DFT results

Sr3In8Sn3 (space group C2/m, no. 12), neutral Sn monovacancy (12-fold site), 28-atom supercell by SOGGA → density of states within about 0.4 eV of the Fermi energy 0.412 states/eV per atom